Cr3Si-type Ta3Pt: calculated and measured properties

Band gap
- calculated, SCAN: 0.00 eV
- calculated, r²SCAN-L: 0.00 eV
- calculated, PBE: 0.00 eV
- calculated, BEEF-vdW: 0.00 eV
- calculated, WC: 0.00 eV
- calculated, MS0: 0.00 eV
- calculated, PBEsol: 0.00 eV
- calculated, TM: 0.00 eV
- calculated, MS2: 0.00 eV
- calculated, HSE06: 0.00 eV
- calculated, r2SCAN: 0.00 eV
- calculated, vdW-DF-cx: 0.00 eV
- calculated, LDA: 0.00 eV
- calculated, TPSS: 0.00 eV
- lab: 0 eV (A15, a metal, no gap)